Simulation summary

In2GaP2Sb (space group P3m1) by SevenNet-l3i5 (machine-learned potential) -> ΔEf -0.16 eV atom⁻¹
GeMo₂SnTe₆ (space group R3) by rev-vdW-DF2 -> ΔEf 0.05 eV atom⁻¹
Sr₄CrO₆ (space group C2/c) by PBE+U -> ΔEf -2.85 eV atom⁻¹
Pb₂HfTiO₆ (space group Amm2) by r2SCAN+rVV10 (remark: doubtful: it includes the strain energy of another functional's geometry) -> ΔEf -2.77 eV atom⁻¹
PbZnSeTe (space group R3m) by DFT-PBE -> ΔEf -0.38 eV atom⁻¹
Ga₂AlN₃ (space group P3m1), P3m1 atomic arrangement with 33% mixed pairs by WC (remark: doubtful: it includes the strain energy of another functional's geometry) -> ΔEf -0.81 eV atom⁻¹
Zn₄GeSiO₈ (space group P3m1) by DFT-PBEsol -> ΔEf -1.76 eV atom⁻¹
Mo3VS8 (space group Pmm2) by DFT-PBEsol (remark: doubtful: it includes the strain energy of another functional's geometry) -> ΔEf -1.01 eV atom⁻¹
Ti₂WMoS₈ (space group P3m1) by DFT-PBE (remark: doubtful: it includes the strain energy of another functional's geometry) -> ΔEf -0.95 eV atom⁻¹
Y₂Co₈GaAl (space group Cmmm) by DFT-PBEsol -> ΔEf -0.24 eV atom⁻¹
ZrSiC₂ (space group P6₃mc) by PET-OMAD-S (machine-learned potential) -> ΔEf 0.03 eV atom⁻¹
MnCo₂Ni (space group Pmm2) by PET-OMat-S (machine-learned potential) -> ΔEf 0.02 eV atom⁻¹